Na2CaTaAs3 in Pnma was studied in r2SCAN, where its magnetic moment per atom equals 0.00 μB per atom.
selenium dioxide (SeO2) in Pna21 was studied in vdW-DF-cx, where its magnetic moment per atom equals 0.00 μB per atom.
Within r2SCAN, Ta2FeNiGe2 in I-42d is found to have a magnetic moment per atom of 0.00 μB per atom.
Within r²SCAN+rVV10, Sc3Ge2Te in Pmmn is found to have a magnetic moment per atom of 0.00 μB per atom.
Within r2SCAN, Mg2PtAu in P4/mmm is found to have a magnetic moment per atom of 0.00 μB per atom.
CdP2Se3 in P3 was studied in r²SCANh, where its magnetic moment per atom equals 0.00 μB per atom.
Within r2SCAN, CsKLa2Th2Ti2O12 in Pmma is found to have a magnetic moment per atom of 0.00 μB per atom.
Within r2SCAN, Na2LiAl13Te20 in P1 is found to have a magnetic moment per atom of 0.00 μB per atom.
Sr9Mg4Sb9 in Pbam was studied in r2SCAN, where its magnetic moment per atom equals 0.00 μB per atom.
Within r2SCAN, Mg3Be4Te7 in C2 is found to have a magnetic moment per atom of 0.00 μB per atom.
germanium tetrafluoride (GeF4) in Cmce was studied in r2SCAN, where its magnetic moment per atom equals 0.00 μB per atom.
Within r2SCAN, Zr5Ti4N10 in Cmc21 is found to have a magnetic moment per atom of 0.00 μB per atom.
Within r2SCAN, Mg3NiTi4N8 in R-3m is found to have a magnetic moment per atom of 0.00 μB per atom.
SiC in P42/mnm was studied in HSE06, where its magnetic moment per atom equals 0.00 μB per atom.
Within r²SCAN+U, AgMnF6 in P-1 is found to have a magnetic moment per atom of 0.25 μB per atom.
Ni4CuZnSi7 in Imma was studied in r2SCAN, where its magnetic moment per atom equals 0.00 μB per atom.
Within HSEsol, Mg5Cd24SnSe30 in C2 is found to have a magnetic moment per atom of 0.00 μB per atom.
Ag2HgGeTe4 in I-4 was studied in r²SCAN+rVV10, where its magnetic moment per atom equals 0.00 μB per atom.
Ba3AgCdS3F3 in C222 was studied in r2SCAN, where its magnetic moment per atom equals 0.00 μB per atom.
CsLa3Ir3Si10 in Cmcm was studied in r2SCAN, where its magnetic moment per atom equals 0.00 μB per atom.
Bi3O4I in Pna21 was studied in r²SCAN+rVV10, where its magnetic moment per atom equals 0.00 μB per atom.
Within revTPSS, MgNi28In8Ga3N8 in Pm is found to have a magnetic moment per atom of 0.00 μB per atom.
BeGa2SbAsTe in P3m1 was studied in r²SCAN+rVV10, where its magnetic moment per atom equals 0.00 μB per atom.
Within revTPSS, Rh2InGa in P4/mmm is found to have a magnetic moment per atom of 0.00 μB per atom.